Within r2SCAN+rVV10, Bi2MgF12 (P-1) is found to have a nearest neighbours (Bi–F) of 1.96 Å and a nearest neighbours (Mg–F) of 1.99 Å. MoSeS (P-3m1) was studied in r2SCAN and r2SCAN+rVV10, where its highest polar longitudinal frequency equals 441 cm-1.